Simulation summary

1. unsupported (101) nanosheet comprising 8 cationic layers of orthorhombic Pbcn-Hf0.5Zr0.5O2, indexed on a 4.9 × 5.7 × 5.2 Å cell, Hf and Zr in alternate planes, bare: r²SCAN on r²SCAN+rVV10 geometries (remark: not checked against measurements) energy of the crystal that it was cut from relative to the bulk monoclinic (P21/c) phase 107.4 meV per cation
2. T-phase (P42/nmc) HfO2 (110) film with 4 layers of metal ions and vacuum on both sides, indexed on a 3.6 × 3.6 × 5.2 Å cell, in-plane lattice relaxed, with areas as cut, bare, held to its symmetry: r²SCAN+rVV10 (remark: not checked against measurements) energy of the crystal that it was cut from relative to the bulk monoclinic (P21/c) phase 127.8 meV per cation